DFT results

compound; space group; system; functional; result
barium tantalum oxide Ba₂TaO₅; Pnma, No. 62; (001) facet, Ba-terminated, with O beneath; r2SCAN; moment within spheres of topmost atoms (O) 0.37 μB
Sr3RhTi2O9; P-3m1; (10-10) surface, ending in half a plane of O over SrTiO, 2 O and SrRhO; r2SCAN; moment within spheres of topmost atoms (Rh) 0.57 μB
iron(III) selenate (Fe₂(SeO₄)₃); P2₁/c, No. 14; (010) facet, terminated by O (out of Se₂O₃), with 2 O, O, half a plane of Se, O, Se₂O₂ (out of Se₂O₃), O, 2 O, 2 Fe, O, 2 O, O, 2 Fe, 2 O, O, Se₂O₃, O, 2 O, O and 2 Se beneath; r²SCAN+U; moment within spheres of topmost atoms (Fe) 3.80 μB
protactinium tetrachloride (PaCl₄); I4₁/amd, No. 141; (100) facet, Cl-terminated, with PaCl₂ beneath; r²SCAN+rVV10; moment within spheres of topmost atoms (Pa) 0.87 μB
C₈H₇CoN₃O₂S₂; P1̄, No. 2; (011) facet, S-terminated, with C beneath; r²SCAN+rVV10; moment within spheres of topmost atoms (Co) 2.39 μB
wurtz-stannite Cu₂FeSiS₄; -; (120) facet, CuS-terminated, with FeS and CuS beneath; r2SCAN; moment within spheres of topmost atoms (Fe) 3.24 μB
K2PbNi(NO2)6; Fm-3; (110) surface, ending in O over 2 O, 2 N, O and 2 O; r²SCAN+U; moment within spheres of topmost atoms (Ni) 1.56 μB
yttrium iron silicide YFe₂Si₂; I4/mmm, No. 139; (101) facet, terminated by half a plane of Y, with Fe beneath; r2SCAN; moment within spheres of topmost atoms (Fe) 2.50 μB
Ca3Mn2O7; Cmc21; (110) surface, ending in O (out of CaO) over Ca (out of CaO) and O; r²SCAN+U; moment within spheres of topmost atoms (Mn) 2.38 μB
double perovskite Ca₂MnWO₆; -; (101̄) facet, O-terminated, with O, O and Ca beneath; r²SCAN+U; moment within spheres of topmost atoms (Mn) 3.92 μB
barium lanthanum iron sulfide BaLa₂FeS₅; I4/mcm, No. 140; (101) facet, terminated by half a plane of S, with La beneath; r2SCAN; moment within spheres of topmost atoms (Fe) 3.23 μB
BaGdO2; R-3m; (0001) surface, ending in half a plane of Ba over O; r2SCAN; moment within spheres of topmost atoms (Gd) 6.88 μB